{"formula": "Nb", "sg": "Im-3m", "case": "Pb substituting for Nb, 1 in 32", "xc": "PET-OMat-S (machine-learned potential)", "energy of substitution [eV]": 0.59}